{"formula": "Ru(hfac)(CO)2 adsorbed on Ru(0001)", "case": "hfac: hexafluoroacetylacetonate", "xc": "optB88-vdW//rev-vdW-DF2", "remark": "the same calculation in rev-vdW-DF2 missed its lab check", "energy of formation from Ru(s), CH4(g), H2O(g), HF(g) and H2(g) [eV]": 9.92}